crystal & system & functional & remark & A$_{iso}$(⁷⁵As) [MHz] & b(⁷⁵As) (anisotropic hf term, A∥ = a + 2b) [MHz] \\
\hline
GaAs & Ti interstitial, charge +1, spin 3/2, about Td symmetry, nucleus: As with 4 Ga at 2.45 to 2.46 Å, 6.34 Å from the atom with the most spin, mean of 24 alike & r2SCAN on HSE06 geometries & the isotropic part lacks core polarization; in a test radical the isotropic part was over 25% off the all-electron value & 3.27 & 0.27 \\